Computed values

compound  symmetry  case  theory  remark  result  measured
Gd5Au2Sb(110)  No. 140  terminated by a half-occupied layer of Gd, with Au beneath  r²SCAN  -  work function 3.35 eV  -
alpha-cristobalite SiO2  P41212  (101) surface, ending in O over SiO, from the bulk band edges  HSE06  -  ionization energy 8.61 eV  SiO2 (amorphous): ionisation energy 9.4 eV
CaAg2IrF8(010)  No. 10  terminated by a half-occupied layer of CaF2, with Ag beneath  r²SCAN  -  surface energy 0.47 J/m2  -
In6Se7  No. 11  N(Se), crystallographic site 2e at (0.16, 0.25, 0.49), synthesis conditions most favoring the defect  r2SCAN+rVV10 with HSE06 band edges  -  formation energy with Fermi level in mid gap 2.61 eV  -
Fe2O2(TeO3)  No. 14  (100)-oriented surface, O-terminated, with Te beneath  r2SCAN+U  -  empty surface states below conduction bottom 0.15 eV; tensile surface stress averaged over directions -0.3 N/m  -
Na2Ga2GeO6  No. 12  V(Ge), in the growth limit that most favours this defect  r2SCAN with HSE06 band edges  further charges may be stable  formation energy with Fermi level in mid gap 6.04 eV  -
zinc-blende InP  -  K(In)  r2SCAN+rVV10 with HSE06 band edges  further charges may be stable  unpaired electrons (charge 0) 0.00; unpaired electrons (charge -1) 1; unpaired electrons (charge -2) 0.00  -
Cu2Al2TeSe3  No. 5  V(Te)  r2SCAN with HSE06 band edges  -  unpaired electrons (charge +2) 0.00; unpaired electrons (charge 0) 0.00; unpaired electrons (charge -1) 1; unpaired electrons (charge -2) 0.00  -
Y3ScO6  No. 148  V(O), frac. coords [0.03, 0.21, 0.4], Wyckoff symbol 18f  HSE06  further charges may be stable  transition level above valence band (+2/+1) 3.22 eV; transition level below conduction band (+2/+1) 2.97 eV; transition level above valence band (+1/0) 4.23 eV; transition level below conduction band (+1/0) 1.95 eV; transition level above valence band (0/-1) 5.77 eV; transition level below conduction band (0/-1) 0.42 eV  -
BaIn2O4  No. 14  Ba(In), 4e Wyckoff site, (x, y, z) = (0.44, 0.25, 0.45)  HSE06  -  transition level above valence band (+1/-1) 1.09 eV; transition level below conduction band (+1/-1) 1.69 eV  -
fresnoite (Ba2TiSi2O8)  -  (100)-oriented surface, O-terminated, with Ba beneath  r²SCAN  -  surface energy 1.04 J/m2  -
vysotskite (PdS)  P42/m  N on S's site  r2SCAN with HSE06 band edges  -  transition level above valence band (0/-1) 0.79 eV; transition level below conduction band (0/-1) 0.06 eV  -